Q: What does r2SCAN give for rhombohedral SrPdH6 in R-3m (uniaxially strained by -2.25% along [0001])?
A: The E(ε) − E(0) is 0.928 meV atom⁻¹ and the uniaxial stress (tension positive) is -1.271 GPa.